formula & symmetry & theory & result \\
\hline
CrYS₃ & Pnma, No. 62 & DFT-r2SCAN & formation energy -1.69 eV per atom \\
Nb3MoGa & Imma & DFT-r2SCAN & free-carrier plasma energy without interband screening 2.80 eV; smallest principal Drude plasma energy ħω_p 2.45 eV; lowest plasmon frequency 10.54 eV; Q_LSP (−ε′/ε″) at 633 nm 0.03; αs (opaque sample) 36 %; visible light transmission (VLT) through a 10 nm film 12 % \\
Ga₅Ti₂Zr & I4/mmm, No. 139 & DFT-r2SCAN & formation energy -0.54 eV per atom \\
CuRh₂Y₃ & P3̄m1, No. 164 & DFT-r2SCAN & spectral reflectance R(λ) at 450 nm 38 %; spectral reflectance R(λ) at 550 nm 44 %; spectral reflectance R(λ) at 633 nm 55 %; spectral reflectance R(λ) at 650 nm 56 % \\
InV₆Ge & Pm3̄, No. 200 & DFT-r2SCAN & Vzz at the V nucleus -1.70 ×10²¹ V/m²; EFG asymmetry parameter η at the V site 0.73; magnitude of the V quadrupole coupling constant 2.14 MHz; highest V NQR frequency 0.432 MHz; Vzz at the In nucleus 1.21 ×10²¹ V/m²; EFG asymmetry parameter η at the In site 0.00 \\
Al₂FeTeO₈ & Cmmm, No. 65 & r2SCAN+U & max. atomic-sphere spin moment ms 1.76 μB \\
InPd₁₄Sb & P4/mmm, No. 123 & DFT-r2SCAN & free-carrier plasma energy without interband screening 4.13 eV; smallest principal Drude plasma energy ħω_p 4.06 eV; Q_LSP (−ε′/ε″) at 633 nm 0.61; αs (opaque sample) 32 %; visible light transmission (VLT) through a 10 nm film 25 %; spectral width of the indefinite-permittivity range 0.00 eV \\
ThNa₂Te₃ & C2/m, No. 12 & r2SCAN+rVV10 & shortest Th–Te distance 3.13 angstrom; shortest Na–Te distance 3.17 angstrom \\
columbite-type V₂CdO₆ & - & DFT-r2SCAN & avg. Bader charge (Cd) 1.45 e; avg. Bader charge (V) 2.33 e; avg. Bader charge (O) -1.02 e \\
MnFeIrGa & F-43m & DFT-r2SCAN & Mn magnetic moment 3.60 μB; Fe magnetic moment 2.98 μB; Ir magnetic moment 0.51 μB; Ga magnetic moment -0.05 μB \\
Au₇Pd₅Ca & Imm2, No. 44 & DFT-r2SCAN & volume per atom 17.9 Å³ per atom \\
SrCuOSe & P63mc & DFT-r2SCAN & magnetization M 0.14 μB per atom \\
Rh₂CsAs₂ & I4/mmm, No. 139 & DFT-r2SCAN & free-carrier plasma energy without interband screening 3.27 eV; smallest principal Drude plasma energy ħω_p 1.36 eV; αs (opaque sample) 62 %; visible light transmission (VLT) through a 10 nm film 34 %; absorptive part ε2 of the interband dielectric function averaged from 800 to 2500 nm 7.8 \\
CaLaAgSe3 & Cmcm & r2SCAN+rVV10 & bulk-to-shear modulus ratio 3.25; speed of sound (longitudinal) 3.49 km/s; transverse elastic wave velocity vt 1.63 km/s; vm 1.83 km/s; Debye temp. 184 K; κL,min 0.43 W/(m K) \\
alpha-Ti₂Se & - & DFT-HSE06 & maximum absolute local magnetic moment on Ti (atomic-sphere integration) 0.61 μB \\
β-Ca₃N₂ & - & DFT-r2SCAN & bulk modulus B0 77 GPa \\